DFT results

r2SCAN meta-GGA predicts that a Ga atom (bonded to 4 O; 3.83 Å from the defect) at interstitial H (charge +1; as a hydroxyl; nearest metals Ga at 2.3 Å, Ga at 2.4 Å, Ga at 2.6 Å, Zn at 2.6 Å and Ga at 3.1 Å) in amorphous GaZnO_x (Ga/Zn = 5/1) (remark: not checked against measurements; a learned potential made the glass; without the cell's charged background, about 0.2 eV higher per unit of positive charge; with the core hole its sign may differ) has an initial-state Ga 1s binding-energy shift (relative to its element's mean in the defect-free film) of 0.14 eV and an initial-state Ga 1s binding-energy shift (relative to the same atom without the defect) of 0.04 eV.
r2SCAN meta-GGA predicts that a Ga atom (bonded to 4 O; 3.67 Å from the defect) at interstitial H (charge -1; as H on metal; nearest metals In at 1.7 Å, In at 2.7 Å, In at 2.9 Å, In at 3.3 Å and In at 3.4 Å) in amorphous In-Ga oxide (In:Ga = 2:1) (remark: not checked against measurements; a learned potential made the glass; usually not the lowest form at this charge; includes a lasting rearrangement of the glass; without the cell's charged background, about 0.2 eV higher per unit of positive charge; with the core hole its sign may differ) has an initial-state Ga 1s binding-energy shift (relative to its element's mean in the defect-free film) of -0.17 eV and an initial-state Ga 1s binding-energy shift (relative to the same atom without the defect) of -0.37 eV.
r2SCAN meta-GGA gives a Ga atom (bonded to 4 O and 1 H; to 4 O without the defect; 1.51 Å from the defect) at an O vacancy holding one H (charge -1; as H on metal; the missing O was bonded to 3 Ga; nearest metals Ga at 1.5 Å, Ga at 2.0 Å, Zn at 2.7 Å, Ga at 2.8 Å and Zn at 3.4 Å) in amorphous GaZnO_x (Ga/Zn = 2/1) (remark: not checked against measurements; a learned potential made the glass; metals trap two of the electrons; without the cell's charged background, about 0.2 eV higher per unit of positive charge; with the core hole its sign may differ) an initial-state Ga 1s binding-energy shift (relative to its element's mean in the defect-free film) of -0.01 eV and an initial-state Ga 1s binding-energy shift (relative to the same atom without the defect) of 0.12 eV.
r2SCAN meta-GGA predicts that a Ga atom (with a share of the trapped electrons; neighbours O at 1.83, 1.86 and 1.86 Å; nearest metal In at 2.76 Å; 1.73 Å from the defect) at an O vacancy (charge 0; the missing O was bonded to 2 In and 1 Ga; nearest metals In at 1.6 Å, Ga at 1.7 Å, In at 2.2 Å, In at 3.1 Å and Zn at 3.5 Å) in amorphous indium gallium zinc oxide with an atomic ratio of In:Ga:Zn = 3:1:1 (remark: not checked against measurements; a learned potential made the glass; with the core hole its sign may differ) has an initial-state Ga 1s binding-energy shift (relative to its element's mean in the defect-free film) of 0.22 eV and an initial-state Ga 1s binding-energy shift (relative to the same atom without the defect) of 0.40 eV.
r2SCAN meta-GGA gives a Ga atom (bonded to 4 O; 3.13 Å from the defect) at an O vacancy (charge +2; the missing O was bonded to 3 Ga; nearest metals Ga at 1.9 Å, Ga at 2.2 Å, Ga at 2.6 Å, In at 2.8 Å and Ga at 3.1 Å) in amorphous InGaO_x (In/Ga = 1/2) (remark: not checked against measurements; a learned potential made the glass; includes a lasting rearrangement of the glass; without the cell's charged background, about 0.2 eV higher per unit of positive charge; with the core hole its sign may differ) an initial-state Ga 1s binding-energy shift (relative to its element's mean in the defect-free film) of 0.25 eV and an initial-state Ga 1s binding-energy shift (relative to the same atom without the defect) of 0.05 eV.
r2SCAN meta-GGA predicts that a Ga atom (bonded to 4 O; 2.41 Å from the defect) at an O vacancy holding one H (charge -1; as H on metal; the missing O was bonded to 1 In, 1 Ga and 1 Zn; nearest metals Ga at 1.7 Å, Zn at 1.7 Å, In at 2.4 Å, Ga at 2.6 Å and In at 2.9 Å) in InGaZnO4 (amorphous) (remark: not checked against measurements; a learned potential made the glass; it may ionize in a larger cell; metals trap two of the electrons, and in HSE06 such forms are almost never as stable as charge +1; without the cell's charged background, about 0.2 eV higher per unit of positive charge; with the core hole its sign may differ) has an initial-state Ga 1s binding-energy shift (relative to its element's mean in the defect-free film) of -0.07 eV and an initial-state Ga 1s binding-energy shift (relative to the same atom without the defect) of -0.15 eV.
r2SCAN meta-GGA predicts that a Ga atom (with a share of the trapped electrons; neighbours O at 1.84, 1.92 and 1.96 Å; nearest metal In at 2.62 Å; 1.5 Å from the defect) at an O vacancy holding one H (charge -1; as H on metal; the missing O was bonded to 2 In and 1 Ga; nearest metals Ga at 1.5 Å, In at 1.8 Å, In at 2.3 Å, Ga at 3.0 Å and Ga at 3.3 Å) in amorphous InGaO_x (In/Ga = 1/1) (remark: not checked against measurements; a learned potential made the glass; it may ionize in a larger cell; metals trap two of the electrons, and in HSE06 such forms are almost never as stable as charge +1; without the cell's charged background, about 0.2 eV higher per unit of positive charge; with the core hole its sign may differ) has an initial-state Ga 1s binding-energy shift (relative to its element's mean in the defect-free film) of 0.09 eV and an initial-state Ga 1s binding-energy shift (relative to the same atom without the defect) of 0.06 eV.
r2SCAN meta-GGA gives a Ga atom (bonded to 4 O; 2.55 Å from the defect) at interstitial H (charge +1; as a hydroxyl; nearest metals Zn at 2.4 Å, Ga at 2.5 Å, In at 2.7 Å, In at 2.7 Å and In at 3.0 Å) in amorphous In-Ga-Zn oxide (In:Ga:Zn = 5:1:6) (remark: not checked against measurements; a learned potential made the glass; includes a lasting rearrangement of the glass; without the cell's charged background, about 0.2 eV higher per unit of positive charge; with the core hole its sign may differ) an initial-state Ga 1s binding-energy shift (relative to its element's mean in the defect-free film) of -0.01 eV and an initial-state Ga 1s binding-energy shift (relative to the same atom without the defect) of 0.01 eV.
r2SCAN meta-GGA predicts that a Ga atom (bonded to 4 O; 3.41 Å from the defect) at an O vacancy holding two H (charge 0; as two H on metals; the missing O was bonded to 3 Ga; nearest metals Ga at 1.9 Å, Ga at 2.2 Å, Ga at 2.6 Å, Ga at 2.7 Å and Ga at 2.9 Å) in Ga2O3 (amorphous) (remark: not checked against measurements; a learned potential made the glass; with the core hole its sign may differ) has an initial-state Ga 1s binding-energy shift (relative to its element's mean in the defect-free film) of 0.08 eV and an initial-state Ga 1s binding-energy shift (relative to the same atom without the defect) of -0.04 eV.
r2SCAN meta-GGA predicts that a Ga atom (bonded to 4 O; 3.03 Å from the defect) at an O vacancy holding two H (charge 0; as two H on metals; the missing O was bonded to 3 Ga; nearest metals Ga at 2.1 Å, Ga at 2.3 Å, Ga at 2.9 Å, Zn at 3.0 Å and Ga at 3.2 Å) in amorphous indium gallium zinc oxide with an atomic ratio of In:Ga:Zn = 1:4:1 (remark: not checked against measurements; a learned potential made the glass; includes a lasting rearrangement of the glass; with the core hole its sign may differ) has an initial-state Ga 1s binding-energy shift (relative to its element's mean in the defect-free film) of -0.22 eV and an initial-state Ga 1s binding-energy shift (relative to the same atom without the defect) of -0.19 eV.
r2SCAN meta-GGA predicts that a Ga atom (bonded to 4 O; 2.93 Å from the defect) at interstitial H (charge +1; as a hydroxyl; nearest metals Ga at 2.5 Å, In at 2.6 Å, Ga at 2.6 Å, In at 2.6 Å and Ga at 2.7 Å) in amorphous InGaO_x (In/Ga = 1/5) (remark: not checked against measurements; a learned potential made the glass; without the cell's charged background, about 0.2 eV higher per unit of positive charge; with the core hole its sign may differ) has an initial-state Ga 1s binding-energy shift (relative to its element's mean in the defect-free film) of 0.54 eV and an initial-state Ga 1s binding-energy shift (relative to the same atom without the defect) of 0.06 eV.
r2SCAN meta-GGA predicts that a Ga atom (bonded to 5 O; 3.25 Å from the defect) at interstitial H (charge -1; as H on metal; nearest metals Ga at 1.7 Å, In at 2.1 Å, In at 2.1 Å, In at 2.9 Å and Ga at 3.2 Å) in amorphous In-Ga-Zn oxide (In:Ga:Zn = 3:2:1) (remark: not checked against measurements; a learned potential made the glass; usually not the lowest form at this charge; without the cell's charged background, about 0.2 eV higher per unit of positive charge; with the core hole its sign may differ) has an initial-state Ga 1s binding-energy shift (relative to its element's mean in the defect-free film) of -0.09 eV and an initial-state Ga 1s binding-energy shift (relative to the same atom without the defect) of -0.28 eV.
r2SCAN meta-GGA gives a Ga atom (bonded to 4 O; 3.73 Å from the defect) at an O vacancy holding two H (charge 0; as two H on metals; the missing O was bonded to 1 In, 1 Ga and 1 Zn; nearest metals Ga at 1.7 Å, Zn at 2.1 Å, In at 2.2 Å, Zn at 3.4 Å and Ga at 3.5 Å) in amorphous indium gallium zinc oxide with an atomic ratio of In:Ga:Zn = 2:1:2 (remark: not checked against measurements; a learned potential made the glass; with the core hole its sign may differ) an initial-state Ga 1s binding-energy shift (relative to its element's mean in the defect-free film) of -0.07 eV and an initial-state Ga 1s binding-energy shift (relative to the same atom without the defect) of -0.01 eV.
r2SCAN meta-GGA predicts that a Ga atom (bonded to 4 O; 3.43 Å from the defect) at an O vacancy (charge +2; the missing O was bonded to 2 In and 2 Ga; nearest metals Ga at 2.3 Å, In at 2.3 Å, Ga at 2.4 Å, In at 2.6 Å and Ga at 3.4 Å) in amorphous In-Ga oxide (In:Ga = 3:1) (remark: not checked against measurements; a learned potential made the glass; includes a lasting rearrangement of the glass; without the cell's charged background, about 0.2 eV higher per unit of positive charge; with the core hole its sign may differ) has an initial-state Ga 1s binding-energy shift (relative to its element's mean in the defect-free film) of 0.33 eV and an initial-state Ga 1s binding-energy shift (relative to the same atom without the defect) of 0.07 eV.
r2SCAN meta-GGA gives a Ga atom (bonded to 4 O; 3.99 Å from the defect) at interstitial H (charge -1; as a hydroxyl; nearest metals Zn at 2.4 Å, Zn at 2.4 Å, Zn at 2.5 Å, Zn at 2.8 Å and In at 2.9 Å) in amorphous In-Ga-Zn oxide (In:Ga:Zn = 1:1:2) (remark: not checked against measurements; a learned potential made the glass; it may ionize in a larger cell; metals trap two of the electrons, and in HSE06 such forms are almost never as stable as charge +1; includes a lasting rearrangement of the glass; without the cell's charged background, about 0.2 eV higher per unit of positive charge; with the core hole its sign may differ) an initial-state Ga 1s binding-energy shift (relative to its element's mean in the defect-free film) of -0.11 eV and an initial-state Ga 1s binding-energy shift (relative to the same atom without the defect) of 0.05 eV.
r2SCAN meta-GGA predicts that a Ga atom (with a share of the trapped electrons; neighbours O at 1.85, 1.96 and 2.31 Å; nearest metal Zn at 2.47 Å; 2.63 Å from the defect) at an O vacancy holding one H (charge -1; as H on metal; the missing O was bonded to 2 Ga and 1 Zn; nearest metals Ga at 1.9 Å, Zn at 2.1 Å, Ga at 2.6 Å, Zn at 3.0 Å and Zn at 3.1 Å) in amorphous GaZnO_x (Ga/Zn = 1/1) (remark: not checked against measurements; a learned potential made the glass; metals trap two of the electrons; without the cell's charged background, about 0.2 eV higher per unit of positive charge; with the core hole its sign may differ) has an initial-state Ga 1s binding-energy shift (relative to its element's mean in the defect-free film) of 0.26 eV and an initial-state Ga 1s binding-energy shift (relative to the same atom without the defect) of 0.05 eV.
r2SCAN meta-GGA predicts that a Ga atom (bonded to 5 O; 2.89 Å from the defect) at interstitial H (charge +1; as a hydroxyl; nearest metals Zn at 2.2 Å, Zn at 2.4 Å, In at 2.6 Å, Zn at 2.6 Å and Ga at 2.9 Å) in amorphous In-Ga-Zn oxide (In:Ga:Zn = 1:3:2) (remark: not checked against measurements; a learned potential made the glass; without the cell's charged background, about 0.2 eV higher per unit of positive charge; with the core hole its sign may differ) has an initial-state Ga 1s binding-energy shift (relative to its element's mean in the defect-free film) of 0.23 eV and an initial-state Ga 1s binding-energy shift (relative to the same atom without the defect) of 0.17 eV.
r2SCAN meta-GGA gives a Ga atom (bonded to 4 O; 2.46 Å from the defect) at interstitial H (charge +1; as a hydroxyl; nearest metals Ga at 2.5 Å, Zn at 2.5 Å, Zn at 2.6 Å, In at 2.8 Å and Ga at 3.0 Å) in amorphous indium gallium zinc oxide with an atomic ratio of In:Ga:Zn = 1:2:1 (remark: not checked against measurements; a learned potential made the glass; without the cell's charged background, about 0.2 eV higher per unit of positive charge; with the core hole its sign may differ) an initial-state Ga 1s binding-energy shift (relative to its element's mean in the defect-free film) of 0.05 eV and an initial-state Ga 1s binding-energy shift (relative to the same atom without the defect) of 0.19 eV.
r2SCAN meta-GGA gives a Ga atom (bonded to 4 O; 3.81 Å from the defect) at an O vacancy (charge +2; the missing O was bonded to 1 Ga and 3 Zn; nearest metals Zn at 2.0 Å, Zn at 2.0 Å, Ga at 2.2 Å, Zn at 2.8 Å and Ga at 3.0 Å) in amorphous indium gallium zinc oxide with an atomic ratio of In:Ga:Zn = 1:3:6 (remark: not checked against measurements; a learned potential made the glass; includes a lasting rearrangement of the glass; without the cell's charged background, about 0.2 eV higher per unit of positive charge; with the core hole its sign may differ) an initial-state Ga 1s binding-energy shift (relative to its element's mean in the defect-free film) of -0.19 eV and an initial-state Ga 1s binding-energy shift (relative to the same atom without the defect) of -0.36 eV.
r2SCAN meta-GGA gives a Ga atom (neighbours O at 1.88, 1.89, 1.99 and 2.23 Å; H at 1.64 Å; nearest metal Zn at 2.93 Å; 1.64 Å from the defect) at an O vacancy with one H 3.7 Å away (charge -1; as H on metal; the missing O was bonded to 1 In, 1 Ga and 1 Zn; the metals nearest to the vacant site are In at 2.2 Å, In at 2.6 Å, Ga at 3.3 Å, Zn at 3.6 Å and Ga at 3.8 Å) in amorphous indium gallium zinc oxide with an atomic ratio of In:Ga:Zn = 2:1:1 (remark: not checked against measurements; a learned potential made the glass; it may ionize in a larger cell; metals trap two of the electrons, and in HSE06 such forms are almost never as stable as charge +1; includes a lasting rearrangement of the glass; without the cell's charged background, about 0.2 eV higher per unit of positive charge; with the core hole its sign may differ) an initial-state Ga 1s binding-energy shift (relative to its element's mean in the defect-free film) of -0.18 eV and an initial-state Ga 1s binding-energy shift (relative to the same atom without the defect) of 0.13 eV.
r2SCAN meta-GGA predicts that a Ga atom (bonded to 5 O; 3.50 Å from the defect) at interstitial H (charge -1; as H on metal; nearest metals Ga at 1.6 Å, In at 1.9 Å, Ga at 2.9 Å, In at 3.3 Å and Ga at 3.4 Å) in amorphous indium gallium zinc oxide with an atomic ratio of In:Ga:Zn = 2:3:1 (remark: not checked against measurements; a learned potential made the glass; usually not the lowest form at this charge; includes a lasting rearrangement of the glass; without the cell's charged background, about 0.2 eV higher per unit of positive charge; with the core hole its sign may differ) has an initial-state Ga 1s binding-energy shift (relative to its element's mean in the defect-free film) of -0.34 eV and an initial-state Ga 1s binding-energy shift (relative to the same atom without the defect) of 0.06 eV.
r2SCAN meta-GGA gives a Ga atom (bonded to 5 O; 3.96 Å from the defect) at an O vacancy with one H 2.8 Å away (charge -1; as H on metal; the missing O was bonded to 3 In; the metals nearest to the vacant site are In at 1.9 Å, In at 2.0 Å, In at 2.5 Å, In at 3.1 Å and In at 3.2 Å) in amorphous In-Ga-Zn oxide (In:Ga:Zn = 4:2:3) (remark: not checked against measurements; a learned potential made the glass; metals trap two of the electrons, and in HSE06 such forms are almost never as stable as charge +1; without the cell's charged background, about 0.2 eV higher per unit of positive charge; with the core hole its sign may differ) an initial-state Ga 1s binding-energy shift (relative to its element's mean in the defect-free film) of -0.03 eV and an initial-state Ga 1s binding-energy shift (relative to the same atom without the defect) of -0.11 eV.
r2SCAN meta-GGA gives a Ga atom (bonded to 4 O; 3.92 Å from the defect) at an O vacancy holding one H (charge +1; as H on metal; the missing O was bonded to 1 Ga and 2 Zn; nearest metals Ga at 1.7 Å, Zn at 1.9 Å, Zn at 3.3 Å, Zn at 3.3 Å and Ga at 3.3 Å) in amorphous Ga-Zn oxide (Ga:Zn = 1:2) (remark: not checked against measurements; a learned potential made the glass; without the cell's charged background, about 0.2 eV higher per unit of positive charge; with the core hole its sign may differ) an initial-state Ga 1s binding-energy shift (relative to its element's mean in the defect-free film) of -0.26 eV and an initial-state Ga 1s binding-energy shift (relative to the same atom without the defect) of -0.03 eV.